Computed values

Crystal, Functional, Remark, Nearest surface Sc distance from adsorbate O [angstrom], Nearest surface Sc distance from adsorbate C [angstrom], Longest O-C bond length in the adsorbate [angstrom], Intramolecular O–H bond length of the adsorbed species [angstrom]
"COOH–ScSi(010) adsorption system (scandium/silicon surface termination, Miller indices in the c < a < b setting)", rev-vdW-DF2, the program warned about an electronic state, 2.14, 2.39, 1.35, 0.99